Computed values

Formula & Symmetry & Method & Energy of mixing from In2Si2O7 and Sc2Si2O7 in the C2/m structure [meV/atom] \\
\hline
In3ScSi4O14 & C2 & PBEsol & 2.228 \\